{"compound": "δ′-NbN", "space_group": "P63/mmc", "system": "(10-10) surface, 5.1 Å film", "method": "PBEsol", "E_surf [J/m2]": 2.48}
{"compound": "In₂Ga₂AlP₅", "space_group": "Imm2", "method": "PBEsol", "heat of formation [eV per atom]": -0.34}
{"compound": "Hf3TiSi2Ge2", "space_group": "Fmmm", "method": "LDA (VWN)", "remark": "doubtful: it includes the strain energy of another functional's geometry", "mixing enthalpy with respect to Pmmm Ti₂SiGe and Pmmm Hf₂SiGe [meV atom⁻¹]": 17.73}
{"compound": "ordered Hf₀.₅Zr₀.₅O₂", "space_group": "I4₁/a", "system": "(110)-oriented surface, film 7.2 angstroms in thickness", "method": "PBE", "E_surf [J/m2]": 0.91}
{"compound": "SrPd₂Ge₂", "space_group": "I4/mmm", "system": "Sr-site La (La_Sr), 1-in-5 replacement", "method": "LDA", "remark": "doubtful: it includes the strain energy of another functional's geometry", "ΔE_sub [eV]": -0.51}
{"compound": "Mn₅O₈", "space_group": "C2/m", "system": "neutral O monovacancy (V_O) (site 2 of 3), cell size N_atoms = 26", "method": "r2SCAN", "remark": "doubtful: the moment doesn't fit the electron count, so bands are partly filled on this k-mesh", "net magnetic moment of the simulation cell (spin only) [μ_B]": 0.502, "largest local spin magnetic moment μ_spin [μ_B]": 3.784}
{"compound": "GeSiO4", "space_group": "Pmn21", "system": "(100) surface, 8.3 Å film", "method": "PBEsol", "ionisation energy [eV]": 6.88}
{"compound": "WMo₃Se₂Te₆", "space_group": "P6̄m2", "system": "Se-site Br (Br_Se), 1-in-6 replacement", "method": "PET-OMat-S (machine-learned potential)", "remark": "doubtful: it includes the strain energy of another functional's geometry", "ΔE_sub [eV]": 0.64}